{"compound": "amorphous In-Ga-Zn oxide (In:Ga:Zn = 5:1:6)", "system": "H atom (neighbours Zn at 1.67 Å (which has 3 O), In at 1.84 Å (5 O); nearest O at 2.46 and 2.65 Å) at an O vacancy with one H 2.7 Å away (charge -1; as H on metal; the missing O was bonded to 1 In and 3 Zn; the metals nearest to the vacant site are Zn at 1.6 Å, Zn at 1.8 Å, In at 2.0 Å, Zn at 2.2 Å and Zn at 3.1 Å)", "method": "LAK on r²SCAN geometries", "remark": "such values missed their lab check, which had only other elements; a learned potential made the glass; it may ionize in a larger cell; metals trap two of the electrons, and in HSE06 such forms are almost never as stable as charge +1", "C_Q (e²qQ/h) of ²H [MHz]": 0.078, "electric-field-gradient (EFG) asymmetry η": 0.22}
{"compound": "pre-reactive complex in the gas-phase reaction of Al(CH3)2Cl with (CH3)3CNH2 forming Al((CH3)3CNH)(CH3)2 and HCl", "system": "singlet", "method": "ωB97M-V//ωB97X-D3(BJ)", "remark": "not checked against measurements", "enthalpy change from the free reactants at 298 K [kJ mol⁻¹]": -128.4}
{"compound": "Si–O scission in Si(OH)3–OAl(OH)3⁻ by H3PO4 in aqueous solution (cluster model for Al-bearing silicate)", "system": "3 further explicit waters, etchant at 1 mol/L, associative path", "method": "PBE0-D3(BJ)/SMD//B3LYP-D4", "remark": "this method missed its lab check; includes the metal's uptake of water; the metal may hold too few waters; forms with a further bridge, which can be much lower, were left out", "ΔG‡(TS1) vs. separated reactants (Si–O formation, 25 °C) [kJ mol⁻¹]": 42.9, "G_rel of the 1st intermediate (adduct, T = 25 °C, referenced to separated reactants) [kJ mol⁻¹]": 26.5}
{"compound": "clean C54-TiSi2(001) slab", "system": "surface Ti atom (bonded to 8 Si, and to S of the adsorbate; 0.1 Å below the adsorbate-free surface's top heavy atom) beside reacted SOCl2 (split into S (on Si and Ti), O (on Si and Ti) and 2 × Cl (on Ti)), coverage 0.64 per nm²", "method": "r²SCAN on r²SCAN+rVV10 geometries", "remark": "the thin slab distorts; the surface is metastable, as it has a lower form; other products may be lower", "Bader atomic charge q(Ti) in the electronic ground state [e]": 1.28, "Bader charge of Ti with the core hole (hole charge included) [e]": 0.88}
{"compound": "Si0.5Ge0.5(100)-(2×1), with one H on each dimer atom", "system": "etch step H2O2(g) → H2O (near the surface, with no covalent bond to it) + O (on the site's neighbour Si and a further Si), with the surface's Si-Si parted (the first reaction of H2O2 near the Ge-Si back bond of (*Ge)(*Si)(*SiH)GeH), near the site: one Si that starts bonded to Si at 2.34, Si at 2.36, Si at 2.39 and Ge at 2.40 Å, 1.22 nm² cell", "method": "HSE06-D3(BJ)//r²SCAN+rVV10 with a ωB97M-V cluster correction", "remark": "r2SCAN+rVV10 missed its lab check on barriers; another bond may react more easily; one random arrangement of the alloy", "E_act (adsorbed reactants → TS) [eV]": 1.34, "barrier height relative to the separated reactants [eV]": 1.07, "reverse activation barrier [eV]": 6.13, "effective barrier (largest energy rise from an earlier to a later state along the pathway) [eV]": 1.34}
{"compound": "amorphous oxide of In and Ga in the atomic ratio 1:1", "system": "O atom (neighbours Ga at 1.83 Å (which has 3 O), In at 2.06 Å (6 O), In at 2.10 Å (5 O); 2.4 Å from the defect) at an O vacancy holding one H (charge -1; as H on metal; the missing O was bonded to 1 In and 3 Ga; nearest metals In at 1.5 Å, Ga at 1.7 Å, Ga at 2.1 Å, Ga at 2.7 Å and Ga at 3.0 Å)", "method": "DFT (r2SCAN)", "remark": "not checked against measurements; a learned potential made the glass; metals trap two of the electrons, and in HSE06 such forms are almost never as stable as charge +1; includes a lasting rearrangement of the glass; without the cell's charged background, about 0.2 eV higher per unit of positive charge; with the core hole its sign may differ", "O 1s XPS binding energy shift (initial-state approximation) referenced to the mean of all O sites in the defect-free film [eV]": -0.14, "initial-state chemical shift of the O 1s XPS binding energy from the same atom's defect-free value [eV]": -0.58}
{"compound": "α-cristobalite SiO2(101) surface with 4.9 single silanol groups per nm²", "system": "Cl atom (in C6H18BiClSbSi2; bonded to Bi; accepting an H bond from O) of the adsorbed product of the step O-BiCl2* + Sb(SiMe3)3 → O-BiCl(Sb(SiMe3)2)* + SiMe3Cl (earlier: BiCl3 binds at O-H and loses Cl as HCl), coverage 0.61 per nm²", "method": "r²SCAN ΔSCF on r²SCAN+rVV10 geometries", "remark": "not checked against measurements; the product may have lower forms", "ΔBE_initial(Cl 2p3/2) vs. Cl bonded to Bi in BiCl3(g) [eV]": -0.50}
{"compound": "amorphous In-Ga-Zn-O (In:Ga:Zn = 2:3:1)", "system": "Ga atom (bonded to 5 O; 2.54 Å from the defect) at an O vacancy holding one H (charge +1; as H on metal; the missing O was bonded to 2 In and 2 Ga; nearest metals Ga at 1.9 Å, In at 2.3 Å, Ga at 2.5 Å, In at 2.8 Å and Ga at 3.6 Å)", "method": "HSE06 on r²SCAN geometries", "remark": "such values missed their lab check; a learned potential made the glass", "⁷¹Ga quadrupolar coupling constant C_Q [MHz]": 24.7}
{"compound": "interstitial O near the SiO2/Si0.5Ge0.5(001) interface, with the Si0.5Ge0.5 strained to Si", "system": "2.4 Å into the amorphous SiO2 from interface 1, bonded to 2 Si at charge 0, bonded to 2 Si at charge -2, Fermi level at the VBM of Si0.5Ge0.5, against O2 molecules", "method": "hybrid DFT (HSE06)", "remark": "one site in one model; includes a wider rearrangement of the stack; not converged with the cell's size; its depth differs with its charge; not checked against measurements", "defect formation energy in charge state -2 [eV]": -0.15}
{"compound": "amorphous oxide of Ga and Zn in the atomic ratio 1:5", "system": "Zn atom (bonded to 4 O; 2.56 Å from the defect) at interstitial H (charge -1; as a hydroxyl; nearest metals Zn at 2.4 Å, Zn at 2.6 Å, Zn at 2.7 Å, Zn at 2.7 Å and Zn at 2.7 Å)", "method": "LAK on r²SCAN geometries", "remark": "such values missed their lab check; a learned potential made the glass; metals trap two of the electrons, and in HSE06 such forms are almost never as stable as charge +1; includes a lasting rearrangement of the glass", "⁶⁷Zn NQCC (C_Q) [MHz]": 22.4}
{"compound": "gaseous HfF4(py)", "system": "name: tetrafluoro(pyridine)hafnium", "method": "binary-encounter-Bethe (BEB) theory on G0W0 levels//ωB97X-D3(BJ)", "remark": "not checked against measurements", "total electron ionization (EI) cross-section maximum [Å²]": 20.5, "electron impact energy at maximum σ_ion [eV]": 92}
{"compound": "O_1 on clean InAs(110)", "method": "r²SCAN+rVV10", "remark": "not checked against measurements", "adatom adsorption energy E_ads (gas-phase atom as zero, negative if bound) [eV]": -4.094}
{"compound": "gaseous RhI(CO)2", "system": "name: dicarbonyliodorhodium", "method": "G0W0@ωB97X-D3(BJ)//ωB97X-D3(BJ)", "remark": "not checked against measurements", "binding energy of occupied level 1 counted down from the HOMO, degenerate levels counted once [eV]": 8.9, "binding energy of occupied level 2 counted down from the HOMO, degenerate levels counted once [eV]": 9.1, "binding energy of occupied level 3 counted down from the HOMO, degenerate levels counted once [eV]": 9.3, "binding energy of occupied level 4 counted down from the HOMO, degenerate levels counted once [eV]": 10.5, "binding energy of occupied level 5 counted down from the HOMO, degenerate levels counted once [eV]": 10.6, "binding energy of occupied level 6 counted down from the HOMO, degenerate levels counted once [eV]": 10.8}
{"compound": "beta-Ga2O3", "space_group": "C2/m", "system": "P on O's site, on the O site with 4 Ga neighbours at a mean 2.01 Å, net spin 0 μB at charge +5 and 1 μB at charge +4", "method": "HSE06 + one-dimensional multiphonon theory", "remark": "it has rearranged away from the named sites; the same atoms are lower as another defect; one charge is never the lowest (negative U); an unsure charge correction; from an extrapolated curve; near or past the s-wave limit, so it only shows fast capture; such values missed their lab check badly, and real capture can be far faster", "electron trapping cross-section at room temperature, direct multiphonon mechanism, trap charge +5 before capture [cm²]": 6.4e-14, "electron trapping cross-section at 150 K, direct multiphonon mechanism, trap charge +5 before capture [cm²]": 9.6e-14, "electron trapping cross-section at 450 K, direct multiphonon mechanism, trap charge +5 before capture [cm²]": 5.4e-14, "electron capture coefficient Cn at room temperature by direct multiphonon capture, initial charge state +5 [cm³/s]": 1.4e-06, "activation energy of the electron capture cross-section near 300 K, charge state +5 [eV]": -0.01}
{"compound": "an O vacancy with added NH near the interface of SiO2 on the polar faces of GaN", "system": "0.7 Å into the amorphous SiO2 from interface 1, the Ga face, (0001), of GaN against SiO2", "method": "hybrid DFT (HSE06)", "remark": "one site in one model; this method missed its lab check", "E(+2/+1) − EV, with EV of GaN [eV]": 0.05, "E(+1/0) − EV, with EV of GaN [eV]": 0.17}
{"compound": "wurtzite AlN with 16.7% Be and 16.7% Ge on the cation sublattice", "system": "stress-free, one quasi-random Al32Be8Ge8N48 cell, uniform polarization reversal through the layered hexagonal structure", "method": "r²SCAN+rVV10", "mean anion displacement relative to the cations [Å]": 1.186, "Z* of an anion averaged over its travel [e]": -2.97}